HSE06 with r²SCAN's spin-orbit shift run on 1L-Sb2Te2Se/1L-Bi2Te2Se finished: calculated energy gap of Sb2Te2Se = 0.762 eV
HSE06 with r²SCAN's spin-orbit shift run on 1L-CF/1L-PbBi2Te4 finished: calculated energy gap of CF = 4.91 eV
HSE06 with r²SCAN's spin-orbit shift run on 1L-WS2/1L-GeBi2Te4 finished: calculated energy gap of WS2 = 2.04 eV
HSE06 with r²SCAN's spin-orbit shift run on 1L-In2Se3-tet/1L-PbBi2Te4 finished: calculated energy gap of In2Se3-tet = 1.50 eV
HSE06 with r²SCAN's spin-orbit shift run on 1L-MoxW1−xSe2 (x = 0.5)/1L-PbBi2Te4 finished: calculated energy gap of Mo0.5W0.5Se2 = 1.76 eV
HSE06 with r²SCAN's spin-orbit shift run on MoTeSe on Bi2Te3 finished: calculated energy gap of MoTeSe = 1.59 eV
HSE06 with r²SCAN's spin-orbit shift run on 1L-MoSi2N4/1L-BiTeCl finished: calculated energy gap of MoSi2N4 = 2.40 eV
HSE06 with r²SCAN's spin-orbit shift run on 1L-BiOBr/1L-Bi2Te3 finished: calculated energy gap of BiOBr = 3.08 eV
HSE06 with r²SCAN's spin-orbit shift run on 1L-HfS2/1L-Bi2Te2S finished: calculated energy gap of HfS2 = 2.01 eV
HSE06 with r²SCAN's spin-orbit shift run on 1L-BiTeCl/1L-Bi2Te2Se finished: calculated energy gap of BiTeCl = 1.54 eV
HSE06 with r²SCAN's spin-orbit shift run on 1L-MgBr2/1L-Bi2Te2S finished: calculated energy gap of MgBr2 = 5.90 eV
HSE06 with r²SCAN's spin-orbit shift run on 1L-GaS/1L-Bi2Te2Se finished: calculated energy gap of GaS = 3.30 eV
HSE06 with r²SCAN's spin-orbit shift run on 1L-SnSe/1L-GeBi2Te4 (remark: unreliable, as it has next to no gap) finished: calculated energy gap of SnSe = 1.51 eV
HSE06 with r²SCAN's spin-orbit shift run on 1L-SnSe/1L-Bi2Te2Se (remark: unreliable, as it has next to no gap) finished: calculated energy gap of SnSe = 1.51 eV
HSE06 with r²SCAN's spin-orbit shift run on 1L-MgCl2/1L-Bi2Te2S finished: calculated energy gap of MgCl2 = 7.44 eV
HSE06 with r²SCAN's spin-orbit shift run on 1L-MgCl2/1L-Bi2Te3 finished: calculated energy gap of MgCl2 = 7.44 eV